According to r2SCAN, interstitial Mg in zinc-blende AlAs (space group F-43m) (charge +2) has a direction-independent on-site spring constant k of magnesium of 8.1 eV/Å². According to r2SCAN, a Mg substitutional on Si in 4H-carborundum (4H structure, k site of the Si sublattice, defect charge -2) has a minimum principal value of the onsite force-constant tensor Φ$_{ii}$ of the magnesium atom of 13.4 eV/Å², an intermediate principal on-site spring constant k$_{mid}$ of magnesium of 15.1 eV/Å² and a maximum principal value of the onsite force-constant tensor Φ$_{ii}$ of the magnesium atom of 15.1 eV/Å². At the PBEsol level, a Mg substitutional on Si in β-trisilicon tetranitride (q = -2) (remark: its small supercell probably lowers the symmetry) shows a minimum principal value of the onsite force-constant tensor Φ$_{ii}$ of the magnesium atom of 14.7 eV/Å², an intermediate principal on-site spring constant k$_{mid}$ of magnesium of 17.4 eV/Å² and a maximum principal value of the onsite force-constant tensor Φ$_{ii}$ of the magnesium atom of 20.3 eV/Å². At the r2SCAN level, Mg on In's site in zinc-blende InP (space group F-43m) (charge -1) shows a direction-independent on-site spring constant k of magnesium of 6.6 eV/Å². According to HSE06, a Mg substitutional on In in IGZO (ZnInGaO$_{4}$) (space group R3m) (modeled as ordered, charge state q = -1) has a minimum principal value of the onsite force-constant tensor Φ$_{ii}$ of the magnesium atom of 5.8 eV/Å², an intermediate principal on-site spring constant k$_{mid}$ of magnesium of 9.1 eV/Å² and a maximum principal value of the onsite force-constant tensor Φ$_{ii}$ of the magnesium atom of 9.1 eV/Å².